| Compound | Symmetry | Case | Theory | Remark | Density of states within about 0.2 eV of the Fermi level [states/eV per atom] | Spin polarisation near the Fermi level [%] | Largest spin moment on one atom [μB] |
|---|---|---|---|---|---|---|---|
| NpPd2Si2(1 0 0) surface | I4/mmm, no. 139 | 4.0 Å thick film | HISS | not the ground state | 0.511 | -2.64 | 3.801 |